r2SCAN meta-GGA gives tetragonal Ba2 In1 Zn1 in P4/mmm, No. 123 a magnitude of the Zn quadrupole coupling constant of 3.49 MHz, a highest zero-field quadrupole resonance frequency of the Zn nuclei of 1.05 MHz, a principal component of the electric field gradient at the indium site of 5.01 ×10²¹ V/m², an asymmetry parameter of the electric field gradient at In of 0.00, a magnitude of the In quadrupole coupling constant of 93.4 MHz and a highest zero-field quadrupole resonance frequency of the In nuclei of 15.6 MHz.
r2SCAN meta-GGA gives orthorhombic Ge1 Ni9 Sr2 in Cmmm, No. 65 a magnitude of the Ge quadrupole coupling constant of 29.1 MHz and a highest zero-field quadrupole resonance frequency of the Ge nuclei of 4.84 MHz.
r2SCAN meta-GGA predicts that rhombohedral Ba1 O3 Zr1 in R-3, No. 148 has a magnitude of the Zr quadrupole coupling constant of 6.78 MHz, a highest zero-field quadrupole resonance frequency of the Zr nuclei of 2.04 MHz, a principal component of the electric field gradient at the oxygen site of 1.69 ×10²¹ V/m², an asymmetry parameter of the electric field gradient at O of 0.26, a magnitude of the O quadrupole coupling constant of 1.05 MHz and a highest zero-field quadrupole resonance frequency of the O nuclei of 0.310 MHz.
r2SCAN meta-GGA gives orthorhombic La2 Ni1 Ru1 in Amm2, No. 38 a magnitude of the Ru quadrupole coupling constant of 40.8 MHz and a highest zero-field quadrupole resonance frequency of the Ru nuclei of 11.6 MHz.
r2SCAN meta-GGA predicts that tetragonal Hf2 Mo1 Pd1 in P4/mmm, No. 123 has a magnitude of the Mo quadrupole coupling constant of 4.96 MHz, a highest zero-field quadrupole resonance frequency of the Mo nuclei of 1.49 MHz, a principal component of the electric field gradient at the palladium site of -9.85 ×10²¹ V/m², an asymmetry parameter of the electric field gradient at Pd of 0.00, a magnitude of the Pd quadrupole coupling constant of 157 MHz and a highest zero-field quadrupole resonance frequency of the Pd nuclei of 47.1 MHz.
r2SCAN+rVV10 gives orthorhombic As1 Ba2 Bi1 Zn1 in Cmc2_1, No. 36 a magnitude of the Bi quadrupole coupling constant of 622 MHz, a highest zero-field quadrupole resonance frequency of the Bi nuclei of 101 MHz, a principal component of the electric field gradient at the arsenic site of -14.1 ×10²¹ V/m², an asymmetry parameter of the electric field gradient at As of 0.94, a magnitude of the As quadrupole coupling constant of 106 MHz and a highest zero-field quadrupole resonance frequency of the As nuclei of 60.1 MHz.
r2SCAN+rVV10 gives Cs2ZrIBr5 in I4mm a magnitude of the Zr quadrupole coupling constant of 7.56 MHz, a highest zero-field quadrupole resonance frequency of the Zr nuclei of 2.27 MHz, a principal component of the electric field gradient at the iodine site of 19.9 ×10²¹ V/m², an asymmetry parameter of the electric field gradient at I of 0.00, a magnitude of the I quadrupole coupling constant of 332 MHz and a highest zero-field quadrupole resonance frequency of the I nuclei of 99.5 MHz.
r2SCAN meta-GGA predicts that trigonal Fe1 H6 Mn1 Rb2 in P-3m1, No. 164 has a magnitude of the H quadrupole coupling constant of 0.049 MHz and a highest zero-field quadrupole resonance frequency of the H nuclei of 0.044 MHz.
r2SCAN meta-GGA predicts that hexagonal Al1 C2 Ge1 Zr4 in P-6m2, No. 187 has a magnitude of the Ge quadrupole coupling constant of 107 MHz, a highest zero-field quadrupole resonance frequency of the Ge nuclei of 17.8 MHz, a principal component of the electric field gradient at the carbon site of 0.15 ×10²¹ V/m² and an asymmetry parameter of the electric field gradient at C of 0.00.
r2SCAN meta-GGA predicts that TiNi2Zn in P4/mmm has a magnitude of the Ni quadrupole coupling constant of 4.58 MHz, a highest zero-field quadrupole resonance frequency of the Ni nuclei of 2.29 MHz, a principal component of the electric field gradient at the zinc site of -2.55 ×10²¹ V/m², an asymmetry parameter of the electric field gradient at Zn of 0.00, a magnitude of the Zn quadrupole coupling constant of 7.53 MHz and a highest zero-field quadrupole resonance frequency of the Zn nuclei of 2.26 MHz.
r2SCAN+rVV10 predicts that SrSmInBr6 in P-31c has a magnitude of the In quadrupole coupling constant of 17.7 MHz, a highest zero-field quadrupole resonance frequency of the In nuclei of 2.95 MHz, a principal component of the electric field gradient at the bromine site of -8.15 ×10²¹ V/m², an asymmetry parameter of the electric field gradient at Br of 0.81, a magnitude of the Br quadrupole coupling constant of 60.8 MHz and a highest zero-field quadrupole resonance frequency of the Br nuclei of 33.5 MHz.
r2SCAN meta-GGA predicts that monoclinic Au1 S2 Sc1 in C2/c, No. 15 has a magnitude of the S quadrupole coupling constant of 12.2 MHz and a highest zero-field quadrupole resonance frequency of the S nuclei of 6.09 MHz.
r2SCAN meta-GGA gives monoclinic Ru1 Ta1 Ti4 in C2/m, No. 12 a magnitude of the Ru quadrupole coupling constant of 62.1 MHz and a highest zero-field quadrupole resonance frequency of the Ru nuclei of 18.4 MHz.
r2SCAN+rVV10 gives hexagonal Mo1 Se4 V1 in P-6m2, No. 187 a magnitude of the Mo quadrupole coupling constant of 3.87 MHz and a highest zero-field quadrupole resonance frequency of the Mo nuclei of 1.16 MHz.
r2SCAN+rVV10 gives C14H12Cl2Cu2N6 in C2/c a magnitude of the Cl quadrupole coupling constant of 12.9 MHz and a highest zero-field quadrupole resonance frequency of the Cl nuclei of 6.48 MHz.
r2SCAN+U gives BiNiRhO6 in P42nm a magnitude of the Ni quadrupole coupling constant of 4.42 MHz, a highest zero-field quadrupole resonance frequency of the Ni nuclei of 2.25 MHz, a principal component of the electric field gradient at the rhodium site of 12.4 ×10²¹ V/m² and an asymmetry parameter of the electric field gradient at Rh of 0.03.